Relaxed structures from a DFT study of an O vacancy near the interface of amorphous HfO2 on monolayer MoS2

They can include metastable forms and reference structures, such as a clean host or a free molecule. Learned potentials proposed many of the starting structures, and made any amorphous part.

A periodic cell (H8Hf46Mo16O95S32, charge +1, net moment 1 μB), relaxed in HSE06+D3(BJ):
197
Lattice="12.6898 0 0 0 10.9897 0 0 0 19.6023" pbc="T T T"
S 7.63 1.421 1.53
S 6.045 4.16 1.539
S 9.243 4.151 1.543
S 12.414 4.152 1.544
S 1.307 6.91 1.53
S 7.632 6.913 1.519
S 10.824 6.897 1.508
S 2.896 9.677 1.539
S 9.232 9.684 1.532
S 12.424 9.674 1.509
S 1.303 1.418 1.554
S 4.458 1.424 1.553
S 10.828 1.429 1.561
S 2.878 4.157 1.568
S 4.45 6.929 1.559
S 6.044 9.68 1.563
Mo 10.835 8.739 3.03
Mo 2.88 0.506 3.095
Mo 6.051 0.512 3.088
Mo 9.22 0.512 3.069
Mo 12.408 0.491 3.081
Mo 1.297 3.244 3.103
Mo 4.471 3.251 3.092
Mo 7.641 3.253 3.066
Mo 10.825 3.26 3.094
Mo 2.883 5.997 3.086
Mo 6.054 6.001 3.066
Mo 9.225 6 3.05
Mo 12.409 5.996 3.062
Mo 1.306 8.743 3.057
Mo 7.637 8.742 3.057
Mo 4.468 8.753 3.09
S 1.282 1.401 4.625
S 4.468 1.421 4.633
S 7.637 1.431 4.614
S 10.8 1.41 4.617
S 2.893 4.17 4.635
S 6.066 4.177 4.609
S 9.221 4.183 4.608
S 12.405 4.188 4.623
S 1.299 6.917 4.608
S 4.477 6.914 4.616
S 7.645 6.918 4.593
S 10.807 6.917 4.572
S 9.241 9.634 4.553
S 12.411 9.631 4.578
S 2.875 9.654 4.621
S 6.067 9.66 4.623
H 9.039 10.119 6.665
H 11.307 7.44 6.909
H 9.013 3.408 7.137
O 2.487 2.039 7.215
O 12.059 2.575 7.327
O 12.157 7.521 7.349
O 11.893 10.666 7.258
O 9.152 10.784 7.349
H 6.296 5.434 7.435
Hf 10.724 1.196 7.531
O 1.591 4.769 7.612
O 6.722 6.297 7.556
O 3.632 6.623 7.64
O 5.322 3.888 7.8
O 4.304 9.798 7.818
O 8.947 2.823 7.905
O 1.901 9.781 7.954
O 5.171 1.09 8.242
Hf 3.093 0.517 8.296
Hf 1.039 2.86 8.316
Hf 3.591 4.737 8.28
O 11.014 5.004 8.348
Hf 12.655 9.296 8.394
O 7.56 8.979 8.485
Hf 6.582 2.594 8.648
Hf 0.098 5.83 8.553
Hf 3.246 8.23 8.624
Hf 5.979 10.222 8.829
O 1.286 7.523 9.062
O 7.497 0.672 9.245
O 1.04 1.12 9.28
Hf 7.196 7.051 9.258
O 10.462 0.714 9.431
O 9.097 6.419 9.44
O 10.707 8.836 9.406
Hf 9.106 10.055 9.394
O 2.965 3.217 9.585
O 7.481 4.376 9.567
Hf 9.609 4.399 9.601
O 5.292 8.084 9.576
O 0.579 4.259 9.891
O 3.69 5.553 10.175
O 3.161 0.193 10.302
O 12.204 6.54 10.443
O 0.439 9.709 10.353
O 5.956 2.528 10.519
O 11.115 3.188 10.576
O 3.055 8.298 10.75
O 5.791 10.568 10.766
Hf 10.22 7.345 10.925
O 8.455 8.534 10.853
O 8.559 2.637 11.028
O 6.478 6.209 11.08
Hf 1.168 0.53 11.163
Hf 0.882 7.94 11.163
Hf 10.309 1.561 11.309
Hf 4.612 6.979 11.293
O 8.883 10.921 11.309
Hf 7.115 1.055 11.413
Hf 2.934 4.004 11.444
O 10.273 5.338 11.378
Hf 6.841 4.146 11.548
Hf 12.205 4.664 11.605
Hf 4.046 10.198 11.822
O 1.498 5.43 11.989
O 1.792 2.304 12.101
O 11.657 8.242 12.126
O 12.057 0.773 12.19
O 4.878 4.224 12.289
O 5.191 8.601 12.509
O 2.079 10.248 12.46
Hf 8.283 9.297 12.757
O 6.866 2.41 13.042
O 8.192 4.669 13.032
O 9.297 7.396 12.992
O 1.545 7.879 13.027
O 4.534 0.593 13.065
O 3.77 6.523 13.146
O 7.133 10.862 13.165
O 9.824 1.691 13.296
O 12.328 3.612 13.377
O 9.975 9.834 13.52
O 2.767 4.05 13.694
O 12.241 6.192 13.738
Hf 1.767 6.095 14.005
Hf 11.069 7.958 14.046
Hf 11.203 0.361 14.118
Hf 1.328 2.61 14.129
O 6.033 5.969 14.2
Hf 8.548 3.006 14.275
Hf 5.013 7.744 14.343
Hf 1.623 9.473 14.317
Hf 5.915 0.891 14.429
Hf 4.632 4.497 14.414
Hf 8.076 6.273 14.383
O 7.209 8.307 14.389
O 12.284 9.606 14.522
O 1.715 0.516 14.684
O 3.531 9.089 14.923
O 4.793 2.517 15.102
O 10.03 6.175 15.137
Hf 11.583 4.764 15.189
O 12.471 1.771 15.337
O 0.957 4.568 15.356
O 1.297 7.65 15.433
O 7.544 1.778 15.534
O 10.199 3.258 15.459
O 7.824 4.522 15.504
O 3.437 5.887 15.473
O 5.747 10.291 15.671
O 10.236 0.516 15.809
O 9.955 8.693 15.881
O 2.273 2.576 16.115
O 5.291 7.787 16.369
O 11.989 6.439 16.537
O 7.89 6.906 16.469
O 5.267 4.502 16.581
Hf 7.157 8.867 16.556
Hf 1.29 0.74 16.707
Hf 4.053 9.533 16.869
Hf 11.236 2.063 17.021
Hf 4.248 2.496 17.056
Hf 10.158 7.084 17.119
O 8.119 10.514 17.138
O 11.847 4.03 17.163
O 3.287 0.438 17.278
Hf 1.231 3.969 17.309
Hf 7.204 5.047 17.319
Hf 0.764 7.633 17.295
Hf 10.286 10.168 17.346
O 12.146 0.06 17.369
Hf 3.803 6.022 17.434
Hf 7.744 1.526 17.5
O 2.977 8.016 17.693
O 5.779 1.549 17.85
O 1.656 5.91 17.895
O 11.606 8.444 17.94
O 0.567 2.185 18.004
O 3.261 4.018 18.018
O 7.809 3.408 18.124
O 9.771 1.241 18.174
O 9.15 5.635 18.233
O 8.963 8.499 18.238
O 5.764 9.343 18.158
O 5.662 6.071 18.499
H 9.515 4.873 18.69
H 5.983 10.118 18.683
H 5.852 6.832 19.053
H 8.811 8.382 19.177

A periodic cell (H8Hf46Mo16O95S32), relaxed in HSE06+D3(BJ):
197
Lattice="12.6898 0 0 0 10.9897 0 0 0 19.6023" pbc="T T T"
S 7.617 1.38 1.537
S 6.029 4.122 1.543
S 9.226 4.115 1.546
S 12.398 4.114 1.548
S 1.291 6.869 1.536
S 7.617 6.875 1.527
S 10.808 6.862 1.517
S 2.879 9.635 1.544
S 9.215 9.644 1.549
S 12.406 9.634 1.518
S 1.286 1.377 1.558
S 4.442 1.382 1.557
S 10.811 1.388 1.568
S 2.861 4.117 1.571
S 4.434 6.887 1.566
S 6.029 9.633 1.564
Mo 10.82 8.7 3.044
Mo 2.864 0.465 3.1
Mo 6.035 0.469 3.091
Mo 9.204 0.474 3.081
Mo 12.393 0.452 3.089
Mo 1.281 3.203 3.107
Mo 4.455 3.21 3.096
Mo 7.624 3.214 3.07
Mo 10.809 3.221 3.098
Mo 2.867 5.956 3.092
Mo 6.039 5.96 3.073
Mo 9.21 5.961 3.058
Mo 12.393 5.957 3.069
Mo 1.29 8.703 3.065
Mo 4.452 8.713 3.096
Mo 7.619 8.702 3.068
S 1.268 1.363 4.632
S 4.453 1.38 4.636
S 7.618 1.392 4.62
S 10.786 1.375 4.624
S 2.877 4.128 4.639
S 6.049 4.135 4.614
S 9.205 4.143 4.613
S 12.39 4.148 4.628
S 1.284 6.877 4.616
S 4.462 6.873 4.623
S 7.629 6.876 4.601
S 10.791 6.875 4.582
S 2.86 9.614 4.627
S 6.048 9.621 4.631
S 9.223 9.595 4.566
S 12.398 9.593 4.588
H 9.045 10.122 6.672
H 11.275 7.444 6.948
H 9.023 3.413 7.138
O 2.486 2.045 7.215
O 12.062 2.579 7.329
O 11.894 10.672 7.256
O 9.153 10.794 7.349
H 6.3 5.441 7.449
O 12.143 7.528 7.35
Hf 10.726 1.203 7.542
O 1.593 4.778 7.613
O 6.728 6.303 7.556
O 3.63 6.632 7.644
O 5.325 3.897 7.803
O 4.301 9.813 7.817
O 8.955 2.823 7.902
O 1.899 9.794 7.95
Hf 3.09 0.53 8.309
O 5.169 1.102 8.25
Hf 1.04 2.869 8.327
Hf 3.592 4.744 8.289
O 11.007 5.019 8.336
Hf 12.654 9.302 8.398
O 7.56 8.994 8.483
Hf 0.096 5.836 8.562
Hf 3.243 8.244 8.624
Hf 6.586 2.603 8.659
Hf 5.974 10.232 8.839
O 1.281 7.537 9.053
O 7.496 0.682 9.245
O 1.055 1.129 9.289
Hf 7.202 7.065 9.259
O 10.466 0.721 9.437
O 9.101 6.435 9.437
O 10.705 8.849 9.402
Hf 9.103 10.066 9.402
O 2.958 3.223 9.585
O 7.49 4.383 9.565
Hf 9.615 4.412 9.604
O 5.295 8.098 9.563
O 0.555 4.267 9.878
O 3.71 5.547 10.177
O 3.172 0.187 10.311
O 0.439 9.724 10.349
O 12.209 6.555 10.448
O 5.957 2.542 10.524
O 11.109 3.199 10.582
O 3.056 8.299 10.742
O 5.793 10.577 10.772
Hf 10.224 7.357 10.934
O 8.456 8.545 10.852
O 8.557 2.645 11.027
O 6.486 6.22 11.072
Hf 1.176 0.535 11.181
Hf 0.879 7.961 11.171
Hf 10.31 1.571 11.319
Hf 4.618 6.992 11.284
O 8.881 10.934 11.309
Hf 7.11 1.066 11.425
O 10.273 5.351 11.373
Hf 2.963 3.997 11.462
Hf 6.856 4.159 11.56
Hf 12.21 4.676 11.624
Hf 4.046 10.208 11.853
O 1.515 5.407 11.974
O 1.804 2.309 12.096
O 11.652 8.266 12.122
O 12.056 0.776 12.187
O 4.902 4.226 12.297
O 5.22 8.606 12.484
O 2.083 10.253 12.467
Hf 8.282 9.306 12.764
O 4.565 0.638 13.041
O 6.883 2.432 13.044
O 8.208 4.687 13.038
O 9.297 7.407 12.992
O 1.537 7.878 13.02
O 3.78 6.533 13.124
O 7.146 10.879 13.173
O 9.829 1.704 13.298
O 12.329 3.603 13.368
O 9.974 9.843 13.519
O 2.796 4.037 13.688
O 12.226 6.177 13.684
Hf 1.793 6.093 13.988
Hf 11.209 0.369 14.126
Hf 1.336 2.611 14.137
Hf 11.077 7.962 14.053
O 6.047 5.962 14.188
Hf 8.567 3.031 14.283
Hf 5.036 7.744 14.326
Hf 5.927 0.908 14.438
Hf 4.654 4.487 14.435
Hf 8.08 6.298 14.399
O 7.201 8.322 14.387
Hf 1.624 9.472 14.366
O 12.28 9.608 14.522
O 1.716 0.539 14.657
O 3.571 9.093 14.816
O 4.812 2.517 15.13
O 10.028 6.191 15.138
Hf 11.595 4.791 15.185
O 12.469 1.766 15.331
O 0.965 4.566 15.33
O 1.343 7.594 15.392
O 7.554 1.8 15.534
O 10.215 3.284 15.457
O 7.841 4.547 15.514
O 3.451 5.869 15.456
O 5.726 10.314 15.653
O 10.226 0.537 15.807
O 9.99 8.711 15.872
O 2.282 2.58 16.099
O 5.25 7.804 16.357
O 12.009 6.506 16.474
O 7.867 6.952 16.478
O 5.295 4.533 16.583
Hf 7.078 8.911 16.582
Hf 1.314 0.689 16.686
Hf 3.915 9.535 16.807
Hf 11.27 2.075 17.027
Hf 4.246 2.46 17.083
Hf 10.196 7.117 17.117
O 8.103 10.528 17.145
O 11.866 4.06 17.159
O 3.333 0.515 17.296
Hf 1.252 3.969 17.293
Hf 7.212 5.081 17.324
Hf 0.832 7.721 17.256
Hf 10.294 10.183 17.338
O 12.128 0.092 17.381
Hf 3.811 6.018 17.424
Hf 7.772 1.556 17.498
O 3.015 7.972 17.738
O 1.673 5.92 17.848
O 5.818 1.568 17.889
O 11.632 8.464 17.941
O 0.578 2.192 18.001
O 3.276 4.003 18.026
O 7.826 3.44 18.131
O 5.672 9.443 18.138
O 9.78 1.267 18.177
O 9.179 5.661 18.225
O 9.003 8.527 18.253
O 5.67 6.098 18.512
H 5.859 10.306 18.525
H 9.546 4.873 18.63
H 5.842 6.878 19.044
H 8.901 8.419 19.199

A periodic cell (H16Hf92Mo32O191S64, charge +2), relaxed in HSE06+D3(BJ):
395
Lattice="12.6898 10.9897 0 -12.6898 10.9897 0 0 0 19.6023" pbc="T T T"
S -0.278 4.16 1.547
S -5.057 6.92 1.533
S -1.869 6.906 1.524
S 1.304 6.92 1.534
S 7.638 6.918 1.519
S -9.793 9.68 1.542
S -0.274 9.681 1.524
S 2.892 9.682 1.545
S 9.238 9.694 1.523
S -5.056 12.415 1.541
S 7.625 12.419 1.534
S -6.641 15.155 1.538
S -1.861 17.891 1.514
S 1.311 17.899 1.542
S -0.262 20.665 1.509
S 1.304 1.424 1.551
S -3.448 4.161 1.551
S 2.88 4.165 1.566
S 4.453 6.934 1.554
S -6.643 9.676 1.56
S -3.465 9.696 1.57
S 6.043 9.694 1.572
S -8.229 12.417 1.551
S -1.867 12.424 1.577
S 1.298 12.415 1.565
S 4.455 12.423 1.563
S 10.828 12.426 1.56
S -3.444 15.146 1.551
S -0.275 15.148 1.559
S 2.876 15.151 1.585
S 6.04 15.158 1.552
S 4.449 17.923 1.573
Mo -1.855 19.737 3.031
Mo -0.281 0.498 3.079
Mo 1.297 3.249 3.1
Mo -1.865 3.264 3.098
Mo -6.636 6.006 3.081
Mo -3.466 6.005 3.065
Mo -0.28 6 3.069
Mo 2.885 6.005 3.085
Mo 6.054 6.009 3.062
Mo -5.061 8.746 3.075
Mo -1.856 8.744 3.052
Mo 1.304 8.75 3.066
Mo -8.221 8.762 3.096
Mo 4.466 8.756 3.091
Mo 7.642 8.75 3.054
Mo -9.811 11.502 3.093
Mo -6.64 11.504 3.09
Mo -3.474 11.513 3.092
Mo -0.286 11.485 3.095
Mo 2.878 11.5 3.103
Mo 6.05 11.512 3.096
Mo 9.221 11.508 3.069
Mo -8.218 14.246 3.089
Mo 1.294 14.238 3.119
Mo 4.47 14.245 3.107
Mo 7.64 14.25 3.073
Mo -5.051 14.25 3.072
Mo -1.866 14.256 3.108
Mo -3.464 16.997 3.056
Mo -0.28 16.993 3.075
Mo 2.883 16.992 3.102
Mo 1.308 19.737 3.063
S 1.282 1.408 4.621
S -3.467 4.184 4.617
S -0.281 4.189 4.627
S 2.896 4.175 4.633
S -5.046 6.921 4.609
S -1.88 6.918 4.588
S 1.304 6.92 4.612
S 4.48 6.918 4.616
S 7.644 6.928 4.592
S -3.455 9.639 4.571
S -0.276 9.636 4.594
S 9.242 9.642 4.554
S -9.816 9.665 4.625
S -6.63 9.67 4.634
S 2.878 9.657 4.628
S 6.069 9.663 4.622
S -8.223 12.418 4.63
S -5.064 12.43 4.626
S -1.891 12.406 4.634
S 1.28 12.392 4.633
S 4.468 12.413 4.644
S 7.641 12.425 4.619
S 10.803 12.401 4.62
S -6.627 15.177 4.607
S -3.472 15.182 4.617
S -0.287 15.186 4.638
S 6.068 15.171 4.62
S -1.884 17.919 4.579
S 1.299 17.917 4.621
S 4.48 17.915 4.625
S -0.279 20.629 4.579
S 2.895 15.165 4.652
H -3.635 10.083 6.672
H 9.04 10.128 6.68
H -1.338 7.393 6.918
H -1.374 18.384 6.93
H -3.663 14.372 7.133
H -3.646 3.389 7.153
O -10.221 12.945 7.214
O 2.455 12.953 7.177
O -0.597 2.55 7.344
O -0.774 10.626 7.294
O 11.912 10.636 7.299
O -0.617 13.531 7.321
O -0.498 7.475 7.38
O -3.519 10.748 7.356
O 9.167 10.787 7.367
H -6.383 16.423 7.436
H 6.343 16.384 7.416
O -0.527 18.46 7.379
O -5.927 6.26 7.536
Hf -1.948 12.149 7.529
O 3.626 17.592 7.536
O 1.605 4.73 7.626
O 6.699 6.309 7.571
O 3.632 6.628 7.613
Hf 10.756 12.167 7.562
O 1.575 15.717 7.608
O -8.379 9.731 7.843
O 4.314 9.779 7.845
O -7.361 14.861 7.77
O 5.357 14.858 7.766
O -3.739 13.787 7.901
O 8.985 13.805 7.93
O -10.774 9.714 7.979
O 1.916 9.739 7.988
O -7.511 12.036 8.205
Hf 3.612 15.716 8.183
Hf 1.077 2.811 8.334
Hf 3.606 4.743 8.255
Hf -9.596 11.433 8.298
Hf 3.097 11.474 8.305
O 5.168 12.07 8.266
Hf 1.059 13.805 8.294
O -1.614 4.946 8.392
Hf -0.017 9.253 8.436
O -1.632 15.927 8.399
Hf -0.018 20.246 8.424
O -5.111 8.95 8.493
O 7.548 8.995 8.491
Hf 0.136 5.801 8.577
Hf -6.11 13.561 8.616
Hf 0.113 16.793 8.559
Hf 3.28 19.13 8.65
Hf 3.264 8.2 8.662
Hf 6.585 13.569 8.67
Hf -6.694 10.199 8.806
Hf 5.976 10.226 8.868
O 1.308 7.481 9.105
O 1.312 18.454 9.076
Hf -5.474 7.026 9.241
O -5.183 11.639 9.23
O 1.035 1.086 9.311
Hf 7.188 7.067 9.266
O 7.499 11.671 9.269
O 1.056 12.081 9.289
O -3.558 6.392 9.44
O -1.963 8.815 9.425
Hf -3.564 10.031 9.402
Hf 9.104 10.062 9.411
O -2.215 11.688 9.432
O -3.606 17.384 9.432
O -1.998 19.818 9.415
O 10.464 11.702 9.464
O 3.017 14.158 9.479
O 3.012 3.198 9.551
Hf -3.067 4.373 9.612
O -7.402 7.967 9.567
O 5.279 8.08 9.613
O -5.228 15.333 9.551
Hf -3.101 15.362 9.623
O 7.496 15.353 9.565
O 0.705 4.237 9.989
O 0.74 15.203 10.008
O 3.631 16.567 10.05
O 3.612 5.591 10.136
O -9.544 11.131 10.299
O 3.174 11.141 10.31
O -0.503 6.503 10.445
O 0.47 9.651 10.394
O -0.521 17.507 10.413
O 0.446 20.643 10.376
O -6.745 13.484 10.484
O 5.966 13.533 10.547
O -1.539 3.165 10.585
O -1.548 14.184 10.579
O -6.908 10.536 10.729
O 3.055 8.276 10.813
O 8.435 8.537 10.847
O 5.817 10.585 10.815
O 3.078 19.213 10.801
Hf -2.462 7.323 10.948
O -4.203 8.52 10.867
Hf -2.49 18.328 10.923
O -4.123 13.611 10.999
O -6.132 6.215 11.074
O 6.464 6.188 11.06
O 8.58 13.644 11.059
Hf 0.899 7.857 11.216
Hf -11.538 11.473 11.197
Hf 1.164 11.473 11.167
Hf 0.896 18.849 11.18
Hf 4.59 6.915 11.331
O -3.793 10.911 11.304
O 8.88 10.925 11.336
Hf -2.37 12.553 11.295
Hf 2.734 15.019 11.267
Hf 4.641 17.821 11.324
Hf 2.795 4.024 11.377
O -2.429 5.309 11.41
Hf -5.584 12.016 11.373
Hf 10.317 12.543 11.351
O -2.446 16.313 11.384
Hf 7.126 12.068 11.461
Hf -5.912 15.113 11.514
Hf 6.865 15.162 11.546
Hf -0.503 4.644 11.623
Hf -0.511 15.686 11.636
Hf -8.665 10.11 11.786
Hf 4.065 10.163 11.828
O 1.493 16.57 11.921
O 1.44 5.549 12.023
O 1.722 2.312 12.083
O -1.011 8.206 12.14
O 1.776 13.27 12.074
O 4.852 15.469 12.14
O -1.046 19.188 12.135
O -0.656 0.731 12.234
O 4.794 4.273 12.216
O -0.632 11.749 12.181
O -7.421 8.55 12.415
O 5.214 8.568 12.49
O -10.603 10.232 12.48
O 2.112 10.275 12.504
Hf -4.373 9.311 12.761
Hf 8.261 9.294 12.764
O -3.363 7.411 13.033
O -8.155 11.532 13.001
O -5.863 13.389 12.998
O -4.54 15.63 12.977
O -3.422 18.37 12.963
O 1.484 18.886 13.049
O -4.511 4.696 13.088
O 1.534 7.919 13.106
O -5.553 10.858 13.131
O 4.52 11.517 13.136
O 6.833 13.442 13.058
O 3.734 6.533 13.195
O 7.148 10.901 13.234
O -2.859 12.695 13.278
O 9.799 12.675 13.335
O -0.339 14.553 13.34
O 3.785 17.579 13.252
O -0.404 3.651 13.406
O 9.96 9.78 13.541
O -2.689 9.862 13.541
O 2.748 15.06 13.552
O -0.501 17.084 13.572
O 2.692 4.066 13.653
O -0.424 6.251 13.876
Hf 1.795 17.085 13.987
Hf -1.62 18.872 14.043
Hf 1.276 2.602 14.135
Hf 1.737 6.116 14.071
Hf -1.581 8.007 14.081
Hf -1.47 11.392 14.121
Hf 1.362 13.616 14.102
O 5.991 5.928 14.152
O -6.629 6.062 14.193
Hf 11.158 11.303 14.165
Hf -4.18 13.981 14.228
Hf 5.037 7.738 14.335
Hf -7.591 7.889 14.304
O 7.195 8.282 14.348
Hf 1.677 9.522 14.337
Hf 8.531 14.022 14.318
Hf 4.623 15.606 14.262
Hf -4.658 17.226 14.322
Hf 4.563 4.484 14.381
Hf -4.582 6.319 14.439
O -5.436 8.354 14.425
Hf -6.815 11.869 14.367
Hf 1.591 20.448 14.359
O -0.348 9.682 14.499
Hf 5.882 11.898 14.482
O -11.052 11.526 14.633
O -0.465 20.518 14.606
O -9.147 9.131 14.815
O 1.727 11.553 14.754
O 3.553 9.039 14.978
O 4.803 13.663 15
O -7.933 13.487 15.051
Hf -1.123 15.768 15.099
O -2.736 17.105 15.066
O -2.628 6.25 15.219
Hf -1.123 4.779 15.263
O -0.213 12.846 15.347
O 0.955 15.517 15.303
O -0.286 1.741 15.355
O 0.928 4.557 15.393
O -2.511 14.273 15.424
O 1.45 18.523 15.382
O -2.512 3.277 15.475
O 3.377 5.808 15.516
O -5.157 12.725 15.483
O -4.915 15.465 15.453
O 3.365 16.68 15.51
O -4.813 4.598 15.575
O 1.277 7.782 15.566
O -6.981 10.225 15.555
O 7.504 12.819 15.596
O 5.767 10.303 15.744
O 10.143 11.471 15.827
O -2.442 11.566 15.815
O -2.525 8.745 15.925
O 9.613 8.738 15.95
O 2.234 2.557 16.084
O -0.794 17.772 16.119
O 5.395 7.729 16.316
O 2.398 13.578 16.273
O 7.876 6.831 16.422
O -7.519 7.775 16.375
Hf 7.264 8.844 16.526
O -4.782 7.043 16.554
Hf -5.672 8.943 16.592
O -11.092 9.682 16.619
O -7.437 15.45 16.569
O 5.368 15.631 16.574
O -0.66 6.357 16.697
Hf -11.466 11.692 16.693
Hf -8.85 9.527 16.828
Hf 1.237 11.864 16.777
Hf 4.151 9.342 16.947
Hf -1.517 2.042 17.049
Hf -1.496 13.184 16.991
Hf -8.459 13.389 17.026
Hf 4.374 13.92 16.98
O -4.554 10.472 17.138
O -0.887 15.224 17.097
Hf -2.621 18.072 17.052
O -0.858 3.974 17.202
Hf -2.442 7.156 17.19
O -9.38 11.502 17.245
Hf 0.705 18.789 17.177
Hf 1.214 3.886 17.338
O 2.643 10.6 17.314
O 8.033 10.55 17.313
Hf 1.226 15.11 17.294
Hf -5.51 16.009 17.278
Hf -5.415 5.144 17.392
Hf 0.821 7.512 17.429
Hf -2.352 10.228 17.362
Hf 10.166 10.184 17.406
O -0.532 11.135 17.387
O 12.003 11.091 17.435
Hf -4.929 12.506 17.446
Hf 3.835 17.169 17.407
Hf 3.81 5.845 17.482
Hf 7.615 12.54 17.56
O 3.065 7.814 17.726
O 5.559 12.573 17.733
O -6.881 12.464 17.811
O 1.432 17.039 17.833
O 3.024 18.98 17.844
O -1.22 19.429 17.892
O 0.561 2.129 18.041
O 3.271 3.874 18.049
O 1.676 5.767 18.01
O -0.905 8.465 18.002
O 0.469 13.357 17.997
O -7.091 9.562 18.087
O -4.887 14.372 18.084
O 3.246 15.258 18.059
O -3.457 5.631 18.229
O 5.865 9.117 18.205
O -2.911 12.28 18.153
O 9.647 12.331 18.175
O 7.639 14.424 18.208
O -3.556 16.61 18.204
O 8.838 8.42 18.254
O -3.483 8.583 18.371
H -6.946 10.478 18.372
O -6.996 6.135 18.509
O 5.677 6.056 18.498
H -3.056 4.89 18.689
H -3.178 15.871 18.684
H 5.848 6.949 18.82
H 6.125 9.751 18.878
H -6.85 6.776 19.209
H 8.601 8.184 19.153
H -3.453 8.518 19.327
